DFT results

A Ge atom (bonded to 2 O at 1.76 to 1.98 Å and 2 Ge at 2.42 to 2.45 Å; 2.4 Å from the defect's centre; 1.0 Å into the Ge from the interface) at interstitial H (charge +1; 1.0 Å into the amorphous GeO2 from the interface) in a stack of GeO2-covered Ge(001) was studied in PBEsol ΔSCF on HSE06 geometries (remark: atoms' shifts narrowly missed their lab check; one small model of the interface), where its binding-energy shift of the Ge 2p photoemission line from its mean position in the defect-free Ge interior equals 1.30 eV, its Ge 2p initial-state shift with respect to the average binding energy in the interior of the germanium without the defect equals 0.80 eV and its Ge 2p final-state shift, referenced to the mean peak position in the interior of the pristine Ge equals 0.50 eV.